Computed values

clean Si(001)-(2×1) surface, band of the scissor of SiH2 bonded to Si (mixed with the scissor of SiH2 bonded to Ge and Si; one mode per cell) at the reacting site after the step Si2H6(g) → Si2H5* + H* (at the two atoms of one dimer (bare Si and bare Ge)), cell area 2.4 nm²; r2SCAN+rVV10 (remark: the product may have lower forms); harm. freq. 896 cm-1; harmonic band position after H → D exchange 646 cm-1
(101) surface of α-cristobalite SiO2 with 4.9 Q³ silanols/nm², band of the O-H stretch of hydrogen-bonded OH bonded to Mo (one mode per cell) at the reacting site after the step O-MoCl4* + H2O → O-MoCl3(OH)* + HCl (earlier: MoCl5 binds at O-H and loses Cl as HCl), cell area 1.6 nm²; rev-vdW-DF2 (remark: such values missed their lab check in r2SCAN+rVV10; the product may have lower forms); harm. freq. 2953 cm-1